Computed values

Q: What does DFT (r2SCAN) give for Ca2CoIrN2 (Pmmm)?
A: The NN Co–N separation is 1.78 Å, the NN Ir–N separation is 1.86 Å and the NN Ca–N separation is 2.54 Å.

Q: What does r2SCAN+U+rVV10 give for AgCu2Br6 (C2/c)?
A: The NN Cu–Br separation is 2.36 Å and the NN Ag–Br separation is 2.52 Å.

Q: What does DFT (r2SCAN) give for Ca3Zn4Ga2 (C2/m)?
A: The volume is 21.2 Å³/atom.

Q: What does DFT (r2SCAN) give for Li2MnHfS4 (P2/m)?
A: The Néel temperature TN is 37 K, the magnetic ordering temperature in the mean-field approximation is 56 K, the paramagnetic Curie–Weiss temperature is -74 K, the energy width of the spin-wave spectrum is 6.3 meV, the spin-wave velocity along the fastest direction is 4.9 km/s and the magnon velocity (minimum) is 0.90 km/s.